DFT results

## HgZn3TeSe3 (Cm)
revPBE results
remark: doubtful: it includes the strain energy of another functional's geometry
energy of mixing from HgZn3Se4 and HgZn3Te4 in the Cm structure: 15.20 meV/atom